Rb4Ba2SnP4 (Cc) by r2SCAN+rVV10 → calculated Eg^dir (with SOC) 0.89 eV